First-principles data

The (0 0 1) surface plane of orthorhombic ScPdIn₂ intermetallic [Cmcm, no. 63] (10.9 Å film) was studied in LDA (remark: doubtful: the differences between the cells may be largely numerical noise or rounding), where its work function equals 4.03 eV.
Within HSE12s, the (10-10) surface plane of rhombohedral YRuCo₂Ga₄ intermetallic [R-3m, no. 166] (3.5 Å film) (remark: doubtful) is found to have a work function of 4.01 eV.
Within HISS, the (0 1 0) surface plane of monoclinic Hf₂Ti₃Ge₄ (hafnium titanium germanide) [P2₁/c, no. 14] (10.3 Å film) is found to have a work function of 3.33 eV.
Within HSE06, the (0 0 1) surface plane of tetragonal Ca₄In₂O (calcium indium oxide) [I4₁/amd, no. 141] (13.7 Å film) is found to have a work function of 3.16 eV.
Within PBEsol, the (110) surface of Ge3Se4 [C2/m] (10.7 Å film) is found to have a work function of 4.90 eV.
Within r2SCAN, the (1 0 0) surface plane of orthorhombic Ta₅Pd intermetallic [Cmmm, no. 65] (9.2 Å film) is found to have a work function of 4.59 eV.
The (0 1 0) surface plane of orthorhombic La₃In₂ intermetallic [Immm, no. 71] (11.1 Å film) was studied in PBEsol, where its work function equals 4.04 eV.
Within r2SCAN, the (1 1 0) surface plane of tetragonal NbMo₄Cr intermetallic [P4/mmm, no. 123] (8.8 Å film) is found to have a work function of 4.60 eV.
The (0 1 0) surface plane of orthorhombic MgRhSi₂ (magnesium rhodium silicide) [Cmcm, no. 63] (8.9 Å film) was studied in r2SCAN, where its work function equals 3.53 eV.
The (11-20) surface of Au3Ag3In2 [P3m1] (4.4 Å film) was studied in r2SCAN, where its work function equals 4.54 eV.
A (100)-cut slab of CaInN (calcium indium nitride) (about 11 Å thick (on the ordered crystal's own axes), with Hg for the outermost In) was studied in HISS, where its work function equals 3.66 eV.
Within PBEsol, the (11-20) surface of FeCo3Ni4 [R3m] (4.9 Å film) is found to have a work function of 4.51 eV.
a monoclinic ordered Ta₀.₅Nb₀.₅Co(0 1 0) slab [P2₁/m, no. 11] (5.9 Å film) was studied in PBEsol, where its work function equals 4.50 eV.
A (0001) film of Sc4Ir2Si (about 15 Å thick (on the ordered crystal's own axes)) was studied in MS-B86bl, where its work function equals 2.44 eV.
The (1 1 1) surface plane of cubic Sc₆Sn₂O (scandium tin oxide) [Fm-3m, no. 225] (10.2 Å film) was studied in PBEsol, where its work function equals 3.85 eV.
Within HSE12s, an AlB2-type B₂Ti(10-11) slab (10.1 Å film) is found to have a work function of 4.54 eV. In the lab, B2Ti (P6/mmm) shows a work function of 3.95 eV (Richardson constant 35 A/cm2/K2, thermionic emission).
The (0 0 1) surface plane of cubic NaMoF₆ (sodium molybdenum fluoride) [Fm-3m, no. 225] (12.5 Å film) was studied in r2SCAN (remark: doubtful: the run may have ended in a false, metastable or unconverged electronic or spin state), where its work function equals 6.01 eV.
Within r2SCAN, the (0001) surface of Pt3Te8 [R-3] (7.2 Å film) is found to have a work function of 4.78 eV.
A free-standing 2D crystal of orthorhombic TiTe₅ (titanium telluride) [Cmcm, no. 63] (1 layer) was studied in LDA (remark: doubtful), where its work function equals 4.67 eV.
Within r2SCAN+SOC, the (111) surface of Zr2Ir6B [Fm-3m] (9.3 Å film) is found to have a work function of 5.22 eV.
A free-standing 2D crystal of monoclinic Ta₂WMo₂S₁₀ (tantalum tungsten molybdenum sulfide) [Cm, no. 8] (1 layer) was studied in HSE06+D3(BJ), where its work function equals 6.04 eV.
Within HSE06, a (110)-cut slab of Cs₂TcBr₆ (cesium technetium bromide) (about 11 Å thick (on the ordered crystal's own axes), with Cl for the outermost Br) (remark: doubtful: the run may have ended in a false, metastable or unconverged electronic or spin state) is found to have a work function of 5.75 eV.
The (1 0 1) surface plane of tetragonal Nb₅Ir₄Pd intermetallic [P4/mmm, no. 123] (11.2 Å film) was studied in r2SCAN+SOC, where its work function equals 4.13 eV.
The (1 1 0) surface plane of tetragonal MgLa₂ intermetallic [P4/mmm, no. 123] (10.6 Å film) was studied in r2SCAN+SOC, where its work function equals 3.05 eV.
Within LDA, the (1 1 0) surface plane of tetragonal YAg₂Al₂ intermetallic [P4/nmm, no. 129] (8.5 Å film) is found to have a work function of 4.34 eV.
Within PBEsol, an orthorhombic SSc₃Se₂(1 0 0) slab [Immm, no. 71] (3.7 Å film) is found to have a work function of 3.31 eV.
Within r2SCAN, Cl on the Se site (next to 1 Sn and 2 W) in a sheet of S₄Se₂SnW₂ (25% Cl) (remark: doubtful) is found to have a work function of 5.18 eV.
A (0001)-cut slab of Ti₆Bi₂N (titanium bismuth nitride) (about 14 Å thick (on the ordered crystal's own axes)) was studied in HSE06, where its work function equals 3.97 eV.
The (1 1 0) surface plane of tetragonal Ta₂MoGa intermetallic [P4/mmm, no. 123] (9.4 Å film) was studied in r2SCAN+SOC, where its work function equals 4.93 eV.
The (1 0 0) surface plane of tetragonal IrRh₂Zn intermetallic [I-4m2, no. 119] (5.7 Å film) was studied in HSE06, where its work function equals 5.00 eV.
The (1 0 0) surface plane of tetragonal SrAuBi₂ intermetallic [P4/nmm, no. 129] (7.1 Å film) was studied in r2SCAN+SOC, where its work function equals 3.30 eV.
Within r2SCAN, the (100) surface of Au6CuIn2 [P42/mnm] (8.8 Å film) is found to have a work function of 4.47 eV.